Simulation summary

r2SCAN+U run on CuMg4O2(AsO4)2 in P-1 finished: magnetic moment = 0.00 Bohr magnetons per atom
G0W0@r2SCAN, with spin-orbit coupling where it matters, at 300 K run on MgZnS2 in P-4m2 finished: m*_DOS (holes, G0W0) = 2.12 m0
r2SCAN+rVV10 run on KTbZnTe3 in Cmcm (remark: 4f levels left out) finished: calculated bandgap = 1.64 eV
G0W0@r2SCAN run on Ir2In3 in P-3m1 finished: inelastic lifetime τ of 2 eV electrons in the G0W0 approximation = 8.2 fs, electron IMFP at 2 eV (G0W0) = 5.8 nm, electron IMFP at 5 eV (G0W0) = 2.64 nm, quasihole lifetime at 2 eV from one-shot GW = 3.8 fs, inelastic mean free path (IMFP) of 2 eV holes from G₀W₀ = 1.0 nm
r2SCAN+rVV10 run on Y6PoO12 in R-3 finished: maximum acousto-optic figure of merit M_2 for longitudinal waves = 0.21 10⁻¹⁵ s³/kg, maximum Brillouin figure of merit n⁷p²/(ρv) = 19.1 10⁻⁹ m² s/kg, maximum stress-optic constant C = 3.67 per TPa
r2SCAN+rVV10 run on sodium thioantimonite in P2_13 finished: frequency of the softest optical mode at the Brillouin-zone center = 58 cm^-1, wavenumber of the highest vibrational mode at the Brillouin zone center with TO–LO splitting = 356 cm^-1, mean infrared-active phonon frequency = 136 cm^-1
Boltzmann equation in r2SCAN, with Hf's mass set to 28 run on HfSi2O6 in P42/mnm, temperature: 300, grain: 20, mass of: Hf, mass: 28.0 finished: off-diagonal share of the phonon thermal conductivity at 300 K from r2SCAN Boltzmann transport with one atomic species assigned a different mass = 12.25 %, four-phonon scattering fraction for heat-carrying modes at 300 K from the Boltzmann transport equation with r2SCAN and an altered atomic mass for one element = 3.5 %, mean free path Λ_50 at which the normalized cumulative κ_lat reaches 0.5 (r²SCAN BTE, one element's mass modified, T = 300 K) = 9.5 nm, r2SCAN phonon thermal conductivity in the a direction at 300 K from Boltzmann transport theory with one element's mass artificially altered = 10.00 W/(m K), b-axis lattice thermal conductivity at 300 K (BTE, r2SCAN) with the atomic mass of one element changed = 10.00 W/(m K), κ_L along c at 300 K (r2SCAN BTE, mass of one atomic species changed) = 13.72 W/(m K)
r2SCAN+rVV10 run on Ag2HgSnSe3S in Cm finished: bulk elastic modulus = 41 GPa